We ran HISS on a (101̄0)-oriented film of Ca₂Cu₃ (about 11 Å thick, with lithium in place of the outermost calcium) (remark: doubtful) and found that its density of states within about 0.2 eV of the Fermi level is 0.511 states/eV per atom.